First-principles data

## hexagonal Ti4SiC2Sb [P-6m2, no. 187]
HSE12 results
calculated bandgap: 0.00 eV

## Zn3Al2Sn3N8 [P-4], Ga substituting for Al (site 2 of 2), 1 in 4
DFT-LDA results
remark: doubtful: it includes the strain energy of another functional's geometry
ΔE_sub: 1.86 eV

## HfGeO4 [P-421m], (100) surface, 4.6 Å film
HSE06 hybrid DFT results
conduction band minimum below the vacuum level: 4.31 eV

## monoclinic SnGe11 (tin germanide) [Pm, no. 6], neutral point defect V_Ge (site 2 of 11), 24-atom supercell
SCAN results
remark: doubtful: a label or description may not fit the structure that was computed
density of states N(E) averaged over approximately E_F ± 0.4 eV: 0.170 states/eV per atom

## tetragonal V-Pd compound V4Pd5(001) [I4/mmm, no. 139], 3.7 Å thick layer
GGA-PBEsol results
work function φ: 4.56 eV

## tetragonal CdS (cadmium sulfide) [P42/mnm, no. 136], (110) surface, 12.5 Å thick layer
r2SCAN+SOC results
work function φ: 4.92 eV
measured: CdS (P63mc): work function = 5.01 eV

## tetragonal Y-Zn-In compound YZnIn2 [P4/mmm, no. 123], point defect La_Y, 1/8 substitution
r2SCAN+SOC results
ΔE_sub: 0.22 eV

## BaCaMgAu2 [I-4m2], Ag substituting for Mg, 1 in 5
r2SCAN+SOC results
remark: doubtful: it includes the strain energy of another functional's geometry
ΔE_sub: -0.01 eV

## trigonal Ta2TiSi3C6 [P3m1, no. 156], neutral point defect Ti_Ta (site 1 of 2), 36-atom cell, chemical potentials of the pure elements
PET-OMat-S (machine-learned potential) results
formation energy E_f: -0.65 eV

## hexagonal Cu-Ag compound Cu7Ag [P-6m2, no. 187]
SCAN results
density of states N(E) averaged over approximately E_F ± 0.4 eV: 0.326 states/eV per atom

## Hf8FeCoZn2 [I4/mmm]
GAM results
remark: doubtful: the cells may be in different spin or electronic states, so their differences needn't come from the stated change
mixing energy relative to Hf4FeZn and Hf4CoZn in the P4/mmm structure: -6.532 meV/atom

## cubic Mn-Au-Ga compound MnAu2Ga(110) [Fm-3m, no. 225], 8.9 Å thick layer
DFT-LDA results
density of states N(E) averaged over approximately E_F ± 0.2 eV: 0.518 states/eV per atom
near-E_F spin polarization: -24.25 %
maximum site-projected spin moment: 3.994 Bohr magnetons

## tetragonal V-Cr-Pd compound VCrPd6 [P4/mmm, no. 123]
SOGGA results
density of states N(E) averaged over approximately E_F ± 0.4 eV: 1.028 states/eV per atom
near-E_F spin polarization: 54.46 %
maximum site-projected spin moment: 3.051 Bohr magnetons

## tetragonal Co-Pd-Ni compound Co2PdNi2 [I4/mmm, no. 139]
EAM (force field) results
average volume per atom: 11.9 Å³ per atom

## trigonal Co-Ag-Cu compound CoAg3Cu2(11-20) [P3m1, no. 156], 4.1 Å thick layer
r2SCAN meta-GGA results
remark: doubtful
density of states N(E) averaged over approximately E_F ± 0.2 eV: 0.369 states/eV per atom

## orthorhombic Hf-Au-In compound HfAuIn(001) [Cmcm, no. 63], 8.4 Å thick layer
optB86b-vdW results
work function φ: 4.07 eV

## monoclinic Cr-Rh compound Cr2Rh5 [C2/c, no. 15]
r2SCAN meta-GGA results
unit-cell edge length a: 11.67 Å
b-axis length: 4.624 Å
cell length c: 6.804 Å
mass per unit volume: 11.23 g/cm^3
nearest-neighbor distance averaged over all atoms: 2.539 Å
∠(a, c) of the conventional cell: 95.11 degrees

## β-BiFeO3(100) [Pnma, no. 62], 5.5 Å thick layer
HSE06 hybrid DFT results
remark: not the ground state
calculated bandgap: 2.38 eV

## rhombohedral ordered Sn0.5Ge0.5Se0.5Te0.5(010) [R3m, no. 160], 4.2 Å thick layer
AM05 results
remark: doubtful: it includes the strain energy of another functional's geometry
surface formation energy: 0.22 J m-2

## ordered Hg0.75Zn0.25S, (010)-oriented film, ~8 Å thick, indexed on the ordered crystal's axes, outermost S replaced by Te
DFT-LDA results
calculated bandgap: 0.88 eV

## Ta3Au2 [I4/mmm], (001) surface, 22.8 Å film
HSE03 results
remark: doubtful: it includes the strain energy of another functional's geometry
surface formation energy: 1.79 J m-2

## orthorhombic Ba-Mg-Cd-Au compound Ba3Mg2Cd2Au4 [Imm2, no. 44]
r2SCAN meta-GGA results
calculated bandgap: 0.00 eV

## monoclinic Ba-Pd-Au compound BaPd5Au7 [C2, no. 5], neutral point defect V_Au (next to 7 Au, 1 Ba and 6 Pd), 26-atom cell, chemical potentials of the pure elements
GGA-PBEsol results
formation energy E_f: 1.15 eV

## hexagonal SrCu3Ge2 (strontium copper germanide) [P63/mmc, no. 194], neutral point defect Sr_i, 36-atom supercell
GGA-PBEsol results
density of states N(E) averaged over approximately E_F ± 0.4 eV: 0.381 states/eV per atom

## trigonal Co-Pd-Au-In compound CoPdAu2In [P3m1, no. 156], point defect Mg_In, 1/6 substitution
r2SCAN meta-GGA results
density of states N(E) averaged over approximately E_F ± 0.4 eV: 0.458 states/eV per atom
net spin magnetic moment per cell: 0.033 Bohr magnetons
maximum site-projected spin moment: 2.145 Bohr magnetons
near-E_F spin polarization: 0.30 %

## trigonal Ru-Ir-Co compound Ru4Ir5Co3 [P3m1, no. 156], point defect Cu_Ru (site 1 of 4), 8.33% Cu-doped
r2SCAN meta-GGA results
density of states N(E) averaged over approximately E_F ± 0.4 eV: 0.946 states/eV per atom
near-E_F spin polarization: -0.81 %
net spin magnetic moment per cell: 17.1 Bohr magnetons
maximum site-projected spin moment: 1.879 Bohr magnetons

## trigonal NbW4CN4 [P3m1, no. 156], point defect O_N (site 2 of 4), 1/16 substitution
DFT-LDA results
remark: doubtful: it includes the strain energy of another functional's geometry
ΔE_sub: -0.21 eV

## orthorhombic Sr3SiCl2(010) [Immm, no. 71], 13.2 Å thick layer
DFT-LDA results
calculated E_g (direct): 0.212 eV

## trigonal ordered Sn0.75Ge0.25S0.5Se1.5 [P3m1, no. 156], neutral point defect S_Se (site 2 of 6), 36-atom cell, chemical potentials of the pure elements
r2SCAN+D3(BJ) results
formation energy E_f: -0.27 eV

## tetragonal ordered SrSe0.8Te0.2(001) [I4/m, no. 87], 12.6 Å thick layer
MACE-MPA-0 (machine-learned potential) results
surface formation energy: 0.32 J m-2

## monoclinic Pb2Ti3O8 (lead titanium oxide) [C2/m, no. 12], (110) surface, 5.3 Å thick layer
r2SCAN meta-GGA results
conduction band minimum below the vacuum level: 2.74 eV

## rhombohedral YInSe3 (yttrium indium selenide) [R3m, no. 160], point defect S_Se (next to 1 In), 1/21 substitution
HSE06+D3(BJ) results
calculated max. energy gap near E_F: 1.528 eV
calculated E_gap (HOMO-LUMO): 1.528 eV